Compound; Symmetry; System; Theory; Result
Mo2IrPt5; Amm2; +2% biaxial strain in the (001) plane, other dimensions held; PET-OMat-S (machine-learned potential); "strain energy 21.58 meV per atom; average in-plane normal stress (+ tensile, − compressive) 10.67 GPa"
Lu; P63/mmc; +1.5% uniaxial strain along [11-20]; SevenNet-l3i5 (machine-learned potential); "strain energy 0.748 meV per atom; uniaxial tensile stress (negative in compression) 0.527 GPa"
Ti2PtNiSi2; No. 160; +1.2% uniaxial strain along [11-20]; PET-OMat-S+D3(BJ) (machine-learned potential); "strain energy 1.393 meV per atom; uniaxial tensile stress (negative in compression) 2.531 GPa"
Y2CuZn4Ga3; No. 115; -1% biaxial strain in the (100) plane; GGA-PBEsol; "strain energy 2.079 meV per atom; average in-plane normal stress (+ tensile, − compressive) -1.892 GPa"
ordered Sc0.75In0.25N; No. 221; -1% biaxial strain in the (001) plane; PET-OMat-S (machine-learned potential); "strain energy 2.884 meV per atom; average in-plane normal stress (+ tensile, − compressive) -3.942 GPa"
Ag3CuRu2; No. 38; -1.5% biaxial strain in the (001) plane; CHGNet 0.3.0 (machine-learned potential); "strain energy 4.477 meV per atom; average in-plane normal stress (+ tensile, − compressive) -3.119 GPa"
Nb6AlGaC2; Amm2; +2% biaxial strain in the (010) plane; GGA-PBEsol; "strain energy 9.821 meV per atom; average in-plane normal stress (+ tensile, − compressive) 5.067 GPa"
AuBe5-type UNi5; -; +1.5% biaxial strain in the (111) plane; LDA+SOC; "strain energy 5.982 meV per atom; average in-plane normal stress (+ tensile, − compressive) 5.275 GPa"
BaRh3Sn2; No. 191; -1% biaxial strain in the (11-20) plane; SevenNet-0 (machine-learned potential); "strain energy 2.136 meV per atom; average in-plane normal stress (+ tensile, − compressive) -1.591 GPa"
ScNiGa; No. 189; +3% uniaxial strain along [1-100], other dimensions held; PET-OMat-S (machine-learned potential); "strain energy 7.349 meV per atom; uniaxial tensile stress (negative in compression) 4.916 GPa"
TaP; No. 109; +2% uniaxial strain along [001], other dimensions held; SCAN+rVV10; "strain energy 5.223 meV per atom; uniaxial tensile stress (negative in compression) 5.676 GPa"
ordered CdSe0.25Te0.25S0.5; No. 38; -1.6% biaxial strain in the (100) plane; PET-OMat-S+D3(BJ) (machine-learned potential); "strain energy 3.349 meV per atom; average in-plane normal stress (+ tensile, − compressive) -1.186 GPa"